formula, system, theory, remark, log10 of the first-order rate constant for desorption of the gaseous product in s⁻¹ at 250 °C
"methyl-terminated amorphous SiO₂ with residual OH (2.8 Si-CH₃ and 1.4 OH per nm²), a model of SiOCH", "reaction O-H* + PH3 → O-PH2* + H2, 1.45 nm² cell, gas at 10 Pa", transition-state theory on HSE06-D3(BJ)//r²SCAN+rVV10, not checked against measurements; one patch of a glass that a learned potential made; the slab may have a lower form, 12.3